compound, space group, case, method, remark, result
O transfer from adsorbed MoO2 to the Mo/Si-terminated tetragonal MoSi2(110) surface to give MoO* and O*, -, -, r2SCAN+rVV10//rev-vdW-DF2, the same calculation in rev-vdW-DF2 missed its lab check, activation energy from the adsorbed reactant 1.49 eV
clean Ru(0001), -, "Si atom (bonded to 3 Ru of the surface) of reacted SiH2I2 (split into Si (on Ru), 2 × H (on Ru) and 2 × I (on Ru)), surface coverage 0.99 nm⁻²", RPBE ΔSCF on r2SCAN+rVV10 geometries, "its lab check passed, but had no case like this; other products may be lower", "Si 2p3/2 BE (vs. EF, one-point calibration to experiment) 98.54 eV"
AlSb, F-43m, interstitial P, DD-RSH-CAM, a lower state may be missing; a further charge may be stable; this method missed its lab check, upper limit of the stable charge-state range 1 e; lowest stable defect charge state -1 e
amorphous SiO2 with 4.1 OH per nm², -, "reaction O-H* + Ru(tmm)(CO)3 → O-Ru(CO)3(tmm·H)* (Ru(tmm)(CO)3 = tricarbonyl(trimethylenemethane)ruthenium) at a full inhibitor layer of methanesulfonic acid (bound by MeSO3H + OH* → CH3SO3* + H2O; 3.4 per nm²), less one molecule per cell,, 1.45 nm² cell", optB88-vdW//r2SCAN+rVV10, "not checked against measurements; from a constrained structure, not a true saddle; one patch of a glass that a learned potential made; the slab has a lower form", "transition-state energy relative to the separated reactants 0.36 eV; surface reaction barrier starting from the adsorbed state 1.42 eV; increase in TS energy caused by the inhibitor, relative to the uninhibited surface, each at its best site 0.46 eV"
"the aqueous cleavage of the Si-O bond of Si-OH at a corner of the cube Si8O12, whose other corners bear H (a cluster model of SiO2) by HF", -, "3 further explicit waters, etchant at 1 mol/L, associative path", ωB97M-V/SMD//B3LYP-D4, "this method missed its lab check; in ωB97M-V/SMD it lies below a neighboring minimum, so is no barrier from that side", activation free energy ΔG‡ from the isolated reactants to TS1 at 25 °C (H transfer with formation of the Si-F bond) 22.7 kJ mol⁻¹
gaseous Co(acac)2, -, acac: acetylacetonate, ωB97X-D3(BJ), -, permanent electric dipole moment (μ) 0.01 D
Mn-substituted polar orthorhombic Hf0.5Zr0.5O2 with Mn on 9.38% of cation sites and 4.69% of the O sites vacant to compensate it, -, "stress-free, one Zr15Hf14Mn3O61 SQS, monodomain, 1 = long axis, 3 = polarization direction with fluorite as the nonpolar reference", r2SCAN+rVV10, not checked against measurements, "d33 piezoelectric coefficient -2.4 pm/V; d31 piezoelectric coefficient 2.0 pm/V; d32 piezoelectric coefficient -3.4 pm/V; d15 piezoelectric coefficient 2.4 pm/V; d24 piezoelectric coefficient 12.3 pm/V; clamped-film piezoelectric coefficient d33,f along c -2.97 pm/V"
amorphous MoO3 with 4.1 OH per nm² (a model of molybdenum's native oxide), -, "reaction O-H* + Ru(tmm)(CO)3 → O-Ru(CO)3(tmm·H)* (Ru(tmm)(CO)3 = tricarbonyl(trimethylenemethane)ruthenium) at a full inhibitor layer of (dimethylamino)trimethylsilane (bound by SiMe3(NMe2) + H* → SiC3H9* + C2H7N; 2.7 per nm²), less one molecule per cell,, 1.46 nm² cell, gas at 10 Pa", transition-state theory on rev-vdW-DF2//r2SCAN+rVV10, "not checked against measurements; a structure isn't fully relaxed; from a constrained structure, not a true saddle; one patch of a glass that a learned potential made; with estimated vibrations", "Arrhenius activation energy for reaction from the adsorbed state (250 °C) 0.70 eV; log10 of the surface reaction rate constant relative to the adsorbed state, k in s⁻¹, T = 250 °C 6.5; log10 of the site-normalized forward reaction rate in s⁻¹ at 250 °C, treating the reaction as irreversible -0.8"
gas-phase ion-pair formation e⁻ + Ti(NH2)(NMe2)2 → Ti(NH2)(NMe2)⁺ + NMe2⁻ + e⁻, -, -, B2GP-PLYP-D3(BJ)//ωB97X-D3(BJ), not checked against measurements, thermodynamic threshold energy at 0 K 9.15 eV
RuAl, Pm-3m, "Si on Ru's site, rich limits set by the pure elements or spontaneous vacancies, ignoring other compounds", DFT-r2SCAN, not checked against measurements, "Si impurity formation energy in the Ru-rich limit, referenced to bulk Si 0.63 eV; Si impurity formation energy in the Al-rich limit, referenced to bulk Si -0.79 eV"
gas-phase reaction TaCl5(C2H4) → TaCl5 + C2H4, -, -, CCSD(T)//PBE0-D3(BJ), not checked against measurements, ΔH_diss(298 K) of the bond 25.0 kJ mol⁻¹
"hydrogen interstitial defect in a-In-Zn-O, In/Zn = 1/5", -, -, HSE06 (relaxed in HSE06), "a learned potential made the glass; not checked against measurements; the RPA puts such levels lower in energy; some of its traps are shallow in r2SCAN, and may ionise in a larger cell", "σ[ε(+1/-1)] over samples, each charge at its lowest-energy site 0.24 eV"